Calculated properties

DFT-PBE predicts that the ordered HgSe0.4Te0.6(100) surface [Imm2] (t_film = 9.2 Å) has a ⟨dNN⟩ of 2.702 Å, a distance between the top and bottom atomic planes of the slab of 7.709 Å and a minimum nearest-neighbour distance of 2.639 Å.

PBE+D3(BJ) predicts that a two-dimensional structure of TaSnSe4 [P2/m] (3 layers thick) has a ⟨dNN⟩ of 2.614 Å, a thickness between the outermost atoms of 15.05 Å and a mean spacing of neighbouring layers of 5.942 Å.

DFT-PBE predicts that the ordered Hf0.5Ti0.5GeSi(110) surface [F222] (t_film = 8.7 Å) has a ⟨dNN⟩ of 2.588 Å, a distance between the top and bottom atomic planes of the slab of 7.718 Å and a minimum nearest-neighbour distance of 2.533 Å.

rev-vdW-DF2 predicts that a sheet of SnO [Pmn21] (2 layers) has a ⟨dNN⟩ of 2.147 Å, a thickness between the outermost atoms of 8.597 Å and a mean spacing of neighbouring layers of 5.907 Å.

DFT-PBE gives the NaSbSSe(11-20) surface [R3m] (t_film = 8.1 Å) a ⟨dNN⟩ of 2.586 Å, a distance between the top and bottom atomic planes of the slab of 6.403 Å and a minimum nearest-neighbour distance of 2.457 Å.

DFT (r2SCAN) predicts that the ordered In0.6Ga0.2Al0.2Sb(11-20) surface [R3m] (t_film = 6.8 Å) has a ⟨dNN⟩ of 2.743 Å, a distance between the top and bottom atomic planes of the slab of 5.234 Å and a minimum nearest-neighbour distance of 2.631 Å.

DFT-PBE gives the (10-10) surface of InTe [P63/mmc] (3.7 Å film) a ⟨dNN⟩ of 2.998 Å, a distance between the top and bottom atomic planes of the slab of 1.585 Å and a minimum nearest-neighbour distance of 2.998 Å.

DFT-PBE predicts that the β-Si3N4(0001) surface [P63/m] (t_film = 4.4 Å) has a ⟨dNN⟩ of 1.675 Å, a distance between the top and bottom atomic planes of the slab of 3.612 Å and a minimum nearest-neighbour distance of 1.616 Å.